DFT results

[r2SCAN meta-GGA] YVPt2Sn2 [Pmn21]: bulk over shear modulus = 2.43, longitudinal sound speed = 4.40 km/s, transverse sound speed = 2.27 km/s, mean sound speed = 2.54 km/s, Debye temperature = 273 K, minimum lattice thermal conductivity = 0.65 W/(m K)
[r2SCAN meta-GGA] Sr2CaAu4Sn3 [No. 115]: absorption of a small sphere in water (400 to 700 nm) = 19 μm²/μm³, absorption of a small sphere in water (700 to 1350 nm) = 7.2 μm²/μm³
[r2SCAN meta-GGA] LiZrPd [No. 129]: field gradient Vzz (Li) = -0.02 ×10²¹ V/m², field gradient Vzz (Zr) = 3.38 ×10²¹ V/m², field gradient's asymmetry (Zr) = 0.00, quadrupole coupling size (Zr) = 14.4 MHz, highest NQR line (Zr) = 4.31 MHz, field gradient Vzz (Pd) = -6.46 ×10²¹ V/m²
[r2SCAN meta-GGA] Sr4PtCu3 [No. 25]: mean Bader basin volume (Sr) = 22.6 Å³, mean Bader basin volume (Pt) = 37.2 Å³, mean Bader basin volume (Cu) = 31.2 Å³
[r2SCAN meta-GGA] Hf2Rh [No. 139]: unscreened plasma energy of free electrons = 4.43 eV, least unscreened plasma energy over polarisations = 3.95 eV, lowest plasmon = 9.69 eV, sunlight absorbed by an opaque piece = 43 %, daylight through a 10 nm film = 18 %, width of hyperbolic range = 0.00 eV
[r2SCAN shifted to the HSE06 gap with spin–orbit coupling] BiScF6 [No. 148]: refractive index at long wavelengths = 1.57, electronic permittivity = 2.45, refractive index at 589 nm = 1.59, birefringence at long wavelengths = 0.006, birefringence at 589 nm = 0.006, Abbe number = 38
[r2SCAN meta-GGA] Sc3V2Si3 [No. 193]: log moment slope with log volume = 3.54, hydrostatic bulk modulus = 98.4 GPa
[HSE06 hybrid DFT] Li2MnTiO4 [No. 119]: sizes of the largest moments within atomic spheres (Mn) = 4.07 μB
[r2SCAN meta-GGA] Li2Ba2US5 [No. 12]: electrons per atom (filled shells, Ba 5p) = 6.0, band centre from the valence band top (filled shells, Ba 5p) = -13.17 eV, electrons per atom (filled shells, U 6d) = 2.4, electrons per atom (filled shells, U 5f) = 2.9, band centre from the valence band top (filled shells, U 5f) = -1.03 eV, electrons per atom (filled shells, S 3p) = 5.0
[r2SCAN meta-GGA] La2Rh2Al3 [No. 12]: unscreened plasma energy of free electrons = 3.73 eV, least unscreened plasma energy over polarisations = 2.95 eV, lowest plasmon = 13.40 eV, plasmonic quality −ε1/ε2 at 633 nm = 0.19, sunlight absorbed by an opaque piece = 41 %, daylight through a 10 nm film = 28 %
[r2SCAN shifted to the HSE06 gap] Sr3TiO5 [No. 140]: onset of direct absorption at 1 per μm = 4.91 eV, calculated onset above band gap = 0.31 eV, onset of direct absorption at 10 per μm = 5.26 eV, direct absorption at 589 nm = 0.00 per μm, efficiency of an ideal solar cell 0.5 μm thick by direct absorption = 0.0 %
[r2SCAN+rVV10] K3Sn5Cl3F10 [No. 63]: electrons per atom (filled shells, K 3p) = 6.0, band centre from the valence band top (filled shells, K 3p) = -11.79 eV, electrons per atom (filled shells, Sn 5s) = 1.7, band centre from the valence band top (filled shells, Sn 5s) = -3.81 eV, electrons per atom (filled shells, Sn 5p) = 1.0, band centre from the valence band top (filled shells, Sn 5p) = -3.56 eV
[r2SCAN meta-GGA] CaNiSi [No. 14]: shear modulus = 33.1 GPa, Young's modulus = 83.8 GPa, Poisson ratio = 0.26, density = 3.79 g/cm³, hydrostatic bulk modulus = 57.5 GPa, universal anisotropy index = 0.89
[r2SCAN meta-GGA] Au6Zn5Ga [No. 65]: mean Bader basin volume (Au) = 20.0 Å³, mean Bader basin volume (Zn) = 11.3 Å³, mean Bader basin volume (Ga) = 12.5 Å³
[r2SCAN+rVV10] C12H10BrCuN6 [No. 2]: nearest neighbours (N–H) = 1.02 Å, nearest neighbours (C–H) = 1.08 Å, nearest neighbours (C–N) = 1.32 Å, nearest neighbours (C–C) = 1.39 Å, nearest neighbours (Cu–N) = 1.96 Å, nearest neighbours (H–Br) = 2.25 Å
[r2SCAN with spin–orbit coupling] Ra2LuTaO6 [Fm-3m]: valence spin splitting = 0.00 meV, valence spin splitting coefficient α = 0.00 eV Å, conduction spin splitting = 0.00 meV, conduction spin splitting coefficient α = 0.00 eV Å